{"compound": "NbIrCo4", "space_group": "F-43m", "system": "Mn substituting for Co, 1 in 16", "method": "HSE06", "net spin moment of the cell [μB]": 33.99, "largest spin moment on one atom [μB]": 3.884}
{"compound": "scheelite-type barium tungsten oxide(001) surface", "space_group": "I41/a", "system": "d_slab = 9.4 Å", "method": "r2SCAN", "theoretical band gap [eV]": 5.0}
{"compound": "CaCoH6Li(110) surface", "space_group": "F-43m", "system": "d_slab = 4.7 Å", "method": "HSE06", "electron affinity [eV]": 1.7}
{"compound": "Zr2TiNi4Si4", "space_group": "Imm2", "method": "r2SCAN", "volume [Å³ per atom]": 14}
{"compound": "Co2NiPd", "space_group": "P3m1", "method": "HSE06", "volume [Å³ per atom]": 13}
{"compound": "Ga6Ti5V(001) surface", "space_group": "Immm", "system": "d_slab = 5.8 Å", "method": "PBEsol", "surface energy [J/m²]": 1.7}
{"compound": "LiNbO3-type magnesium titanium trioxide(11-20) surface", "space_group": "R3c", "system": "d_slab = 5.1 Å", "method": "HISS", "ionization energy [eV]": 8.4}
{"compound": "BaBi3Pt(010) surface", "space_group": "Pmn21", "system": "d_slab = 19.6 Å", "method": "HSE06", "remark": "doubtful: it includes the strain energy of another functional's geometry", "surface energy [J/m²]": 0.3}
{"compound": "ErPd2Si2", "space_group": "I4/mmm", "system": "substitutional Ca impurity at the Er site, on 1 of 5 sublattice sites", "method": "MACE-MPA-0 (machine-learned potential)", "substitution energy [eV]": 0.8}
{"compound": "SnTiZr(100) surface", "space_group": "I4/mmm", "system": "d_slab = 4.0 Å", "method": "HSE06", "remark": "doubtful: it includes the strain energy of another functional's geometry", "surface energy [J/m²]": 1.9}
{"compound": "Cl4Cs2F2Ge", "space_group": "I4/mmm", "method": "HSE06", "lattice constant a [Å]": 7.180, "lattice constant c [Å]": 10.32, "density [g/cm³]": 3.236, "mean distance to the nearest neighbour [Å]": 2.429, "mean distance from Cl to its nearest neighbour [Å]": 2.302}
{"compound": "Cu3Au-type Ir3Ti", "system": "substitutional In impurity at the Ti site, on 1 of 8 sublattice sites", "method": "rSCAN", "density of states within about 0.4 eV of the Fermi level [states/eV per atom]": 0.742}
{"compound": "Ge2SbTi5", "space_group": "I4/mcm", "system": "neutral vacancy on the Sb sublattice, cell size N_atoms = 32", "method": "HSE06", "density of states within about 0.4 eV of the Fermi level [states/eV per atom]": 0.761}
{"compound": "GePtO4", "space_group": "Cmmm", "method": "r2SCAN", "lattice constant a [Å]": 6.338, "lattice constant b [Å]": 6.325, "lattice constant c [Å]": 3.029, "density [g/cm³]": 9.073, "mean distance to the nearest neighbour [Å]": 1.908, "mean distance from Ge to its 6 nearest neighbours [Å]": 1.903}
{"compound": "TiAl2", "space_group": "Pmmn", "system": "(010) surface, 9.4 Å film", "method": "BLYP", "density of states within about 0.2 eV of the Fermi level [states/eV per atom]": 0.846}
{"compound": "ordered HfSe1.5Te0.5", "space_group": "Cm", "system": "neutral vacancy on the Hf sublattice (next to 6 Se), 36-site supercell, all Δμ = 0 relative to the elemental phases", "method": "PET-OMAD-S+D3(BJ) (machine-learned potential)", "formation energy [eV]": 5.9}
{"compound": "Ge3Lu3Ru2(010) surface", "space_group": "Cmcm", "system": "d_slab = 10.5 Å", "method": "r2SCAN", "mean distance to the nearest neighbour [Å]": 2.629, "distance between the film's outermost nuclei [Å]": 8.470, "shortest distance between two atoms [Å]": 2.436}
{"compound": "ordered Hf0.8Zr0.2Se1.2Te0.8", "space_group": "P3m1", "system": "neutral O at an interstitial site, 45-site supercell, all Δμ = 0 relative to the elemental phases", "method": "rVV10", "formation energy [eV]": -2.4}
{"compound": "Ir5Nb2V", "space_group": "Amm2", "method": "optB88-vdW", "magnetic moment [μB per atom]": 0.1}
{"compound": "Nb3SnS6", "space_group": "P6322", "system": "neutral Nb interstitial, 40-atom cell, from the pure elements", "method": "mBEEF", "remark": "doubtful: it includes the strain energy of another functional's geometry", "formation energy [eV]": 1.5}
{"compound": "IrMoO5", "space_group": "Amm2", "system": "substitutional Al impurity at the Ir site, on 1 of 4 sublattice sites", "method": "PBEsol", "remark": "doubtful", "density of states within about 0.4 eV of the Fermi level [states/eV per atom]": 0.323}
{"compound": "RbInPo", "space_group": "Cmcm", "system": "(001) surface, 8.3 Å film", "method": "HSE06", "theoretical smallest direct gap [eV]": 1.242}
{"compound": "InZr2", "space_group": "P63/mmc", "system": "neutral vacancy on the Zr sublattice (14-fold site), cell size N_atoms = 36", "method": "AM05", "density of states within about 0.4 eV of the Fermi level [states/eV per atom]": 1.014}
{"compound": "CuPd2(101) surface", "space_group": "I4/mmm", "system": "d_slab = 13.2 Å", "method": "PET-OMat-S (machine-learned potential)", "surface energy [J/m²]": 1.6}
{"compound": "C5MoSi2Ta2", "space_group": "P3m1", "method": "AM05", "density of states within about 0.4 eV of the Fermi level [states/eV per atom]": 0.427}
{"compound": "CsCNSe", "space_group": "Pnma", "system": "(010) surface, 9.5 Å film", "method": "HSE06", "electron affinity [eV]": 1.1}
{"compound": "Ag3AuHg2O8", "space_group": "P-1", "method": "HSE06", "theoretical band gap [eV]": 1.9}
{"compound": "PdTe5", "space_group": "P2/m", "system": "In substituting for Pd, 1 in 4", "method": "r2SCAN", "substitution energy [eV]": 0.4}
{"compound": "indium pyrosilicate (In2Si2O7)", "space_group": "C2/m", "system": "substitutional Pb impurity at the In site, on 1 of 6 sublattice sites", "method": "vdW-DF2", "remark": "doubtful: it includes the strain energy of another functional's geometry", "substitution energy [eV]": 1.8}
{"compound": "ordered PbS0.25Te0.625Se0.125", "space_group": "P2/m", "method": "r2SCAN", "formation energy [eV per atom]": -0.6}
{"compound": "AuIn3Ni2Y3", "space_group": "P31m", "system": "substitutional La impurity at the Y site, on 1 of 9 sublattice sites", "method": "WC", "density of states within about 0.4 eV of the Fermi level [states/eV per atom]": 0.630}
{"compound": "VIr7", "space_group": "Fm-3m", "system": "neutral O interstitial, 32-atom cell", "method": "OFR2", "density of states within about 0.4 eV of the Fermi level [states/eV per atom]": 0.743}